{"formula": "tetragonal Sr₂Cu₂CoO₂S₂", "sg": "I4/mmm", "xc": "r²SCAN and PBEsol+U", "highest LO frequency of the IR-active modes [1/cm]": 579}
{"formula": "Ba2ZnP2", "sg": "Cmc21", "xc": "r²SCAN and r²SCAN+rVV10", "highest LO frequency of the IR-active modes [1/cm]": 308}
{"formula": "monoclinic AgAuP₃", "sg": "C2/m", "xc": "r2SCAN", "highest LO frequency of the IR-active modes [1/cm]": 462}
{"formula": "MgV4O9", "sg": "P4/n", "xc": "r²SCAN+U and HSE06", "highest LO frequency of the IR-active modes [1/cm]": 1078}